First-principles data

When eriochalcite (CuCl2·2H2O) is calculated with r²SCAN+U+rVV10, the largest sphere-integrated spin magnetisation is 0.71 μ_B and the energy by which the best altermagnetic configuration is favored over the best non-altermagnetic one is -2.0 meV per magnetic atom.
We ran r²SCAN+rVV10 on YUSe4 (yttrium uranium selenide) in C2/m and found that its largest sphere-integrated spin magnetisation is 1.36 μ_B.
When NaInPu2Cl8 (sodium indium plutonium chloride) in P2/m is calculated with r²SCAN+U, the largest sphere-integrated spin magnetisation is 4.70 μ_B.
When SrCu2F6 in C2/m is calculated with r²SCAN+U, the largest sphere-integrated spin magnetisation is 0.81 μ_B.